zirconium molybdenum oxide (ZrMoO5) (Pmn2_1, no. 31) | TPSS (remark: doubtful: it includes the strain energy of another functional's geometry) | enthalpy of formation: -2.46 eV atom⁻¹
Na2MgSiO4 (C222_1, no. 20) | MACE-MPA-0 (machine-learned potential) | enthalpy of formation: -2.59 eV atom⁻¹
W6FeNi intermetallic (Pm-3, no. 200) | DFT (PBE) | enthalpy of formation: 0.13 eV atom⁻¹
In3Ga2P3As2 (Imm2, no. 44) | r2SCAN meta-GGA (remark: doubtful: it includes the strain energy of another functional's geometry) | enthalpy of formation: -0.39 eV atom⁻¹
sodium nickel oxide (Na2NiO2) (P-3m1, no. 164) | DFT (PBEsol) | enthalpy of formation: -0.93 eV atom⁻¹
magnesium tin sulfide (Mg2SnS3) (Immm, no. 71) | r2SCAN meta-GGA | enthalpy of formation: -1.18 eV atom⁻¹
YSc5N6 (Pmmm) | DFT (PBE) (remark: doubtful: it includes the strain energy of another functional's geometry) | enthalpy of formation: -2.09 eV atom⁻¹
Cd3Sn3SSe5 (P3m1, no. 156) | LAK (remark: doubtful: it includes the strain energy of another functional's geometry) | enthalpy of formation: -0.51 eV atom⁻¹
AuCuNiSn intermetallic (F-43m, no. 216) | TPSS (remark: doubtful: it includes the strain energy of another functional's geometry) | enthalpy of formation: 0.04 eV atom⁻¹
AuCu3-type LuPd3 | DFT (PBEsol) | enthalpy of formation: -0.94 eV atom⁻¹
MoWRh3Co3 intermetallic (P-4m2, no. 115) | SevenNet-0 (machine-learned potential) | enthalpy of formation: -0.13 eV atom⁻¹
tin lead silicide (SnPbSi) (Pm, no. 6) | DFT-LDA (remark: doubtful: it includes the strain energy of another functional's geometry) | enthalpy of formation: 0.28 eV atom⁻¹
lithium tantalum sulfide (Li7TaS6) (R3, no. 146) | MACE-MPA-0 (machine-learned potential) | enthalpy of formation: -1.21 eV atom⁻¹
GeNi3Si4 (R3, no. 146) | MACE-MPA-0 (machine-learned potential) | enthalpy of formation: -0.03 eV atom⁻¹
GeInSb3Te7 (P3m1, no. 156) | rev-vdW-DF2 | enthalpy of formation: -0.15 eV atom⁻¹
SrGeTeS6 (P-31m, no. 162) | PET-OMAD-S (machine-learned potential) | enthalpy of formation: -0.34 eV atom⁻¹